DFT results

compound, space group, system, functional, remark, result
MoSSe, "P6̄m2, No. 187", "neutral Se on the S site, 24-atom supercell, referenced to the pure elements", vdW-DF-cx, doubtful: it includes the strain energy of another functional's geometry, E_form 0.5 eV
Zn5Se2Te3, F222, "I substituting for Te (site 1 of 2), 1 in 9", PBE, -, substitution energy 1.1 eV
fluorite-type cobalt disilicide(311), "Fm3̄m, No. 225", t_film = 8.0 Å, PET-OMat-S (machine-learned potential), -, γ_surf 1.9 J/m²
KYS₂(112̄0), "R3̄m, No. 166", t_film = 8.1 Å, PBE, -, mean nearest-neighbor separation 2.764 Å; film thickness measured between the outermost atomic centers 6.449 Å; minimum interatomic distance 2.584 Å
HfGeSi₂O₈, "Pmm2, No. 25", -, HSE06@PBE, -, calculated largest eigenvalue gap in the neighborhood of the Fermi level 4.717 eV; calculated E_LUMO − E_HOMO 4.717 eV
2H-MoTe2, P63/mmc, "W substituting for Mo, under +2% of biaxial strain in the (0001) plane, 1 in 8", vdW-DF-cx, doubtful: it includes the strain energy of another functional's geometry, substitution energy 0.7 eV
CdBe3SSe3, R3m, "neutral Cd-on-S antisite, 32-atom cell", PBEsol, -, average outward breathing displacement of the defect's nearest neighbours 0.345 Å; largest displacement magnitude among host-lattice atoms 0.376 Å
ReTiMo2Te8, Pmm2, -, PBE, -, DOS near E_F (about ±0.4 eV) 0.592 states/eV per atom; spin polarisation near the Fermi level 1.72 %; largest local spin magnetic moment μ_spin 0.152 Bohr magnetons
InGa₃O₆, "Cm, No. 8", "neutral missing Ga atom (site 3 of 3), simulation box of 30 atoms", PBE, -, total spin magnetic moment of the cell 2.999 Bohr magnetons; largest local spin magnetic moment μ_spin 0.625 Bohr magnetons
PdSeO3, P21/m, "sheet, 2 layers", LAK, -, E_vac − E_CBM 4.0 eV
HfTiSbP, "P6₃mc, No. 186", "C atom occupying a P lattice site, substitution level 1/8", r2SCAN+D3(BJ)-ATM+SOC, -, DOS near E_F (about ±0.4 eV) 0.373 states/eV per atom
PbFCl-type BaFI, -, "neutral missing F atom, 24-atom supercell, referenced to the pure elements", SevenNet-0 (machine-learned potential), doubtful: it relaxed to a cell whose proportions differ from the given one's by over 8%, E_form 4.9 eV
Y₂Al₃SnSi, "Cm, No. 8", -, r2SCAN, doubtful: it includes the strain energy of another functional's geometry, enthalpy of formation -0.5 eV atom⁻¹
defect chalcopyrite cadmium thiogallate, -, "P atom occupying a S lattice site, substitution level 1/20", PBEsol, -, "unit cell dimension a 5.526 Å; lattice constant c 10.22 Å; doped-site bond distance d_avg, averaged over the 3 nearest neighbours 2.378 Å; per-atom volume change ΔV/V_0 0.465 %"
PbSnSSe(112̄0), "R3m, No. 160", t_film = 4.2 Å, PBEsol, -, calculated smallest direct gap 1.460 eV
Bi₄Te₃S₃, -, 2D slab, PBE+rVV10L, -, E_vac − E_VBM 5.6 eV